DFT results

Formula, Case, Method, Remark, Result
Si-centred dangling bond with O₂Si back-bonds near the interface of SiO2 grown on Si(110), "1.4 Å into the amorphous SiO2 from interface 1, total charge 0, reaction: Si• + H2 → Si-H + H", HISS, "one path at one site in one model; the released atom ends up bonded, not free; the same calculation in HSE06 missed its lab check", "forward barrier height 0.81 eV; Ea,rev 0.74 eV; energy of reaction (final minus initial state) 0.07 eV"
surface-hydroxylated (0001) α-Al2O3 (areal density of bridging OH = 15.3 nm⁻²), "Cl atom (bonded to Al; accepting 2 H bonds from O) of intact adsorbed AlCl, surface coverage 0.73 nm⁻²", PBEsol ΔSCF on r2SCAN+rVV10 geometries, "not checked against measurements; partly dissociated, with a bond stretched by over 18%", core-level Cl 2p3/2 binding-energy shift (relative to Cl bonded to Al in gaseous aluminium monochloride) -3.78 eV
an adlayer of SiF on Pt(111), 1.29 nm² cell, rev-vdW-DF2, "the surface itself rearranges; at best metastable in rev-vdW-DF2; may be far too high, as forms that rebuild the surface were set aside", "coverage-dependent average formation energy per adsorbate, θ = 9.3 nm⁻², relative to HF, SiH4 and H2 in the gas phase -2.81 eV; coverage-dependent average formation energy per adsorbate, θ = 10.1 nm⁻², relative to HF, SiH4 and H2 in the gas phase -2.67 eV"
bare (110) face of tungsten, "reaction MoCl5 → MoCl4* + Cl* at a full inhibitor layer of tris(dimethylamino)(methyl)silane (bound by SiMe(NMe2)3 → SiC5H15N2* + C2H6N*; 1.3 per nm²), less one molecule per cell,, slab cell with a surface area of 1.48 nm²", r2SCAN+rVV10, -, "dTS(Mo–Cl), reacting atoms 2.81 angstrom; dTS(Mo–W), reacting atoms 2.71 angstrom; dTS(Cl–W), reacting atoms 2.49 angstrom"
amorphous gallium zinc oxide (Ga:Zn = 1:5 in atomic ratio) with interstitial fluorine, "site of a threefold-coordinated fluoride anion at charge -1, F–Zn distances of 2.02, 2.04 and 2.37 Å, Fermi energy at the conduction band edge, with respect to ½F2", DD-PBE0, a learned potential made the glass; not checked against measurements; one site in one model; includes a lasting rearrangement of the glass, formation energy of the defect in the -1 charge state -3.98 eV
CH3CCH(a) → CH3CC(a) + H(a) on the Si-terminated (10-12) face of TaSi2, -, harmonic transition-state theory on optB88-vdW//rev-vdW-DF2, the same calculation in rev-vdW-DF2 missed its lab check on barriers; the surface itself rearranges, log10 of the forward rate constant in s⁻¹ at 200 °C 4.1; log10 of the forward rate constant in s⁻¹ at 300 °C 5.8; log10 of the forward rate constant in s⁻¹ at 400 °C 7.0; log10 of the backward rate constant in site⁻¹ s⁻¹ at 300 °C and unit coverages 4.5; log10 of the reactive uptake coefficient per gas-surface collision at T = 300 °C 0.0
glassy Zn2SiO4, "reaction Si-O + H2O → Si-OH + H-O of one molecule with one Si-O bond, at a 1.65 Å scissile bond chosen as representative, where the attacked silicon has 4 O ligands and the leaving oxygen binds 1 Si and 2 Zn at 117° and 134° to the bond", r2SCAN on r2SCAN+rVV10 geometries, "barely checked against measurements; a learned potential made the glass; other bonds change too; probably about 0.2 eV too low, to judge by coupled cluster on molecules; the search is unsure in glasses with a metal; the highest of 2 saddles", transition-state energy relative to the gas-phase molecule and pristine glass 1.79 eV
polar orthorhombic HfO2 (space group Pca2_1) with 12.5% of the cations replaced by In and 12.5% by Ta, "zero stress, single Hf24In4Ta4O64 SQS cell, homogeneous polarization switching with polar and spacer layers interchanged", r2SCAN, the same calculation in r2SCAN+rVV10 missed its lab check; real films switch at far lower fields, "intrinsic switching field from the maximum slope of the energy path, forward 20.0 MV/cm; intrinsic coercive field from the maximum slope of the switching path, backward 18.3 MV/cm"
the reaction Ru(cymene)* → Ru(cyclo[C(C(CH3)2)CHCHC(CH3)CHCH])* + H* on Ru(10-11), cymene: p-cymene, rev-vdW-DF2, this method missed its lab check, activation barrier relative to the adsorbed reactant 0.75 eV
acid ionization [WO2F2(H2O)2](aq) ⇌ H⁺(aq) + [WO2F2(OH)(H2O)]⁻(aq), -, ωB97M-V/SMD//B3LYP-D4 with 12 explicit outer waters plus a DLPNO-CCSD(T) correction found without them, the same calculation in ωB97M-V/SMD missed its lab check; the method's mean absolute error on like measurements is 1.9 log units, "dissociation constant (pKa, 25 °C) 3.5"
gaseous MoCl3(OEt)⁻, "quartet, anion of: trichloro(ethoxo)molybdenum", ωB97M-V//ωB97X-D3(BJ), "the doublet is spin-contaminated, so the true gap may differ much", doublet–quartet electronic energy gap (ED − EQ) 0.50 eV
gaseous Fe(CO)3(NMe3), name: tricarbonyl(trimethylamine)iron, ωB97M-V//ωB97X-D3(BJ), a ground state's spin is unsure, cation relaxation energy (E_relaxed − E_neutral geometry) -0.70 eV